- trigonal HfSiC2 (P3m1): PBE formation energy -0.13 eV per atom
- hexagonal Fe3Sn (P6_3/mmc), FM: LDA (remark: doubtful: it includes the strain energy of another functional's geometry) formation energy 0.08 eV per atom